First-principles data

Within r²SCAN+rVV10, Th5Ge4Se (No. 71) is found to have a modulus of elasticity in shear of 51 GPa and an E-modulus of 131 GPa.
NaZr4Se8 (R-3m) was studied in r²SCAN+rVV10, where its modulus of elasticity in shear equals 22 GPa and its E-modulus equals 52 GPa.
Within r²SCAN+rVV10, Cu2Ti3 (No. 139) is found to have a modulus of elasticity in shear of 57 GPa and an E-modulus of 150 GPa.
Sn15Ni16AsO48 (No. 146) was studied in r²SCAN+U, where its modulus of elasticity in shear equals 81 GPa and its E-modulus equals 212 GPa.
ordered PdTe1.6Se0.4 (No. 8) was studied in r²SCAN+rVV10, where its modulus of elasticity in shear equals 26 GPa and its E-modulus equals 69 GPa.
Y2Ge (No. 62) was studied in r2SCAN, where its modulus of elasticity in shear equals 39 GPa and its E-modulus equals 99 GPa.
Within r²SCAN+rVV10, EuGeBr (No. 164) is found to have a modulus of elasticity in shear of 13 GPa and an E-modulus of 33 GPa.
Within r2SCAN, Sr4Zr3O10 (Pbca) is found to have a modulus of elasticity in shear of 73 GPa and an E-modulus of 187 GPa.
Within r2SCAN, ScP3O9 (No. 2) is found to have a modulus of elasticity in shear of 27 GPa and an E-modulus of 57 GPa.
Within r2SCAN, SrPdAl6 (P4/mmm) is found to have a modulus of elasticity in shear of 46 GPa and an E-modulus of 116 GPa.
NbZrN (No. 129) was studied in r2SCAN, where its modulus of elasticity in shear equals 104 GPa and its E-modulus equals 268 GPa.
Within r2SCAN, Sr24ZnIr7O48 (P-1) is found to have a modulus of elasticity in shear of 44 GPa and an E-modulus of 115 GPa.
Within r²SCAN+rVV10, Sr2SeBr2 (No. 164) is found to have a modulus of elasticity in shear of 12 GPa and an E-modulus of 31 GPa.
Within r²SCAN+rVV10, IrGa15Bi8P8 (C2) is found to have a modulus of elasticity in shear of 28 GPa and an E-modulus of 74 GPa.
Within r2SCAN, Zr2CaN3 (No. 62) is found to have a modulus of elasticity in shear of 150 GPa and an E-modulus of 359 GPa.
Within r²SCAN+rVV10, NbTa2Te6 (No. 12) is found to have a modulus of elasticity in shear of 26 GPa and an E-modulus of 65 GPa.
Hf2GeSi3 (C2221) was studied in r2SCAN, where its modulus of elasticity in shear equals 106 GPa and its E-modulus equals 252 GPa.
Sn2Rh3Ac (No. 191) was studied in r2SCAN, where its modulus of elasticity in shear equals 69 GPa and its E-modulus equals 176 GPa.
Within r2SCAN, Zr2HfN4 (No. 62) is found to have a modulus of elasticity in shear of 108 GPa and an E-modulus of 272 GPa.
Within r²SCAN+rVV10, RbCN3H4 (Pnma) is found to have a modulus of elasticity in shear of 14 GPa and an E-modulus of 35 GPa.
Within r²SCAN+D4, Au2Se3O10 (No. 36) is found to have a modulus of elasticity in shear of 20 GPa and an E-modulus of 50 GPa.
ordered Mg0.5Cd0.5SnP2 (No. 82) was studied in r2SCAN, where its modulus of elasticity in shear equals 30 GPa and its E-modulus equals 79 GPa.
AgCuVO4 (Pnma) was studied in r²SCAN+U, where its modulus of elasticity in shear equals 33 GPa and its E-modulus equals 89 GPa.
Within r2SCAN, Sc2BaO4 (No. 15) is found to have a modulus of elasticity in shear of 66 GPa and an E-modulus of 169 GPa.